| crystal | space group | case | method | remark | surface formation energy [J m-2] |
|---|---|---|---|---|---|
| HfZrN2 | P-6m2 | (11-20) surface, 4.7 Å film | optB88-vdW | doubtful: it includes the strain energy of another functional's geometry | 2.77 |